* Ti-substituted HfO2 with the tetragonal P42/nmc structure and an Ti cation fraction of 6.25%, clamped to the polar phase's (111) plane at 0% biaxial strain, in its own lowest orientation, one quasi-random Hf30Ti2O64 cell: r2SCAN+rVV10 (remark: the tetragonal cell is distorted, and is tetragonal only on average) density 10.141 g/cm³, effective polar phonon frequency 90 cm-1
* AlMe3 adsorbed on dried amorphous SiO2, with strained, exposed Si and 1.4 free OH per nm², coverage 0.69 per nm², intact: r2SCAN+rVV10 (remark: partly dissociated, with a bond stretched by over 18%; one small patch, and a learned potential made the glass; the surface is metastable, as it has a lower form; at best metastable, as a reacted form is lower in r2SCAN+rVV10) net Bader charge on the adsorbate 0.17 e, vacuum level shift on adsorption -0.47 eV
* gaseous W(NtBu)2Cl2: PBE0-D3(BJ) dipole moment 3.60 D, HOMO energy -7.13 eV, theoretical HOMO-LUMO gap 5.20 eV, zero-point energy 673.1 kJ/mol, standard entropy at 298 K 569 J/(mol K), harmonic wavenumber of the strongest infrared band 1303 cm-1
* clean (110) surface of molybdenum, tetraisopropoxohafnium adsorbed, 1.54 nm² cell: transition-state theory on optB88-vdW//r2SCAN+rVV10 (remark: not checked against measurements) Arrhenius activation energy of molecular desorption (250 °C) 3.38 eV, log10 of the rate constant of molecular desorption in s⁻¹ (150 °C) -17.7, log10 of the rate constant of molecular desorption in s⁻¹ (250 °C) -10.0, log10 of the rate constant of molecular desorption in s⁻¹ (350 °C) -4.8, log10 of the rate constant of molecular desorption in s⁻¹ (450 °C) -1.1
* NiAl (Pm-3m), interstitial Cl, under 1 bar of Cl2, if no compound forms: RPBE on rescaled r2SCAN geometries (remark: not checked against measurements; the small cell strains the interstitial, raising its energy) log10 of the solubility in Cl atoms per host atom (100 °C) -78.6, log10 of the solubility in Cl atoms per host atom (400 °C) -45.5, log10 of the solubility in Cl atoms per host atom (800 °C) -30.0
* MoC (No. 187), vacancy-assisted Co migration, on C's site, paired with a vacancy of C: PBEsol on r2SCAN geometries (remark: not checked against measurements) solute-vacancy binding energy (positive if they attract) 0.71 eV
* amorphous In-Ga-Zn oxide (In:Ga:Zn = 2:1:1), O atom (of a hydroxyl; neighbours Zn at 2.01 Å (which has 4 O), In at 2.22 Å (6 O), In at 2.37 Å (7 O); H at 0.967 Å; 0.97 Å from the defect) at interstitial H (charge +1; as a hydroxyl; nearest metals Zn at 2.3 Å, In at 2.6 Å, In at 2.7 Å, In at 2.9 Å and In at 2.9 Å): r2SCAN ΔSCF (remark: a learned potential made the glass; without the cell's charged background, about 0.2 eV higher per unit of positive charge) core-level O 1s binding-energy shift (relative to its element's mean in the defect-free film) 1.77 eV
* polar Pca2₁ phase of HfO2 with 3.12 cat.% Ba and compensating vacancies on 1.56% of O sites, (001) film at 0% biaxial strain, one quasi-random Hf31BaO63 cell, single domain, axis 1 the long one and 3 along the polarization as counted from fluorite: r2SCAN+rVV10 (remark: not checked against measurements) elastic constant C11 387 GPa, elastic constant C22 379 GPa, elastic constant C33 381 GPa, elastic constant C23 123 GPa, elastic constant C13 112 GPa, elastic constant C12 144 GPa
* AlN(0001) with every outermost Al atom capped by NH2 or NH3 in a 3:1 ratio, after MoOCl4 reacts at N-H* to give N-MoOCl3* and HCl, H2 adsorbed, 1.00 nm² cell, gas at 10 Pa: transition-state theory on rev-vdW-DF2//r2SCAN+rVV10 (remark: not checked against measurements; the polar slab has an unscreened field; the precursor's own reaction is doubtful; the reference surface relaxed to a lower form) log10 of the equilibrium fractional coverage by the intact molecule, ignoring reactions (250 °C) -7.5
* β-Ga2O3 (C2/m), interstitial Mg: hybrid DFT (HSE06) (remark: a further charge may be stable; a lower state may be missing; this method missed its lab check) highest stable charge 2 e, lowest stable charge 0.00 e
* Si(100)-(2×1) with 0.5 ML NH2 and 0.5 ML H (one of each on every dimer, NH2 all on one side of the row), band of the symmetric N-H stretch of NH2 bonded to Si (3 modes per cell) at the reacting site before the step N-H* + SiMe3(NMe2) → N-SiMe3* + HNMe2, 1.2 nm² cell: rev-vdW-DF2 harmonic wavenumber (intensity-weighted mean) 3368 cm-1
* Si2N2O (No. 36), Si vacancy, charge -4, atom: Si with 2 N at 1.59 to 1.77 Å and 2 O at 1.69 to 1.71 Å, part of the defect: r2SCAN ΔSCF (remark: such values missed their lab check; the frozen core may make Si's shifts 10 to 20% too large) core-level Si 2p binding-energy shift (relative to the perfect crystal) -3.40 eV, initial-state part of the Si 2p shift (relative to the perfect crystal) -3.43 eV, final-state (screening) part of the Si 2p shift (relative to the perfect crystal) 0.03 eV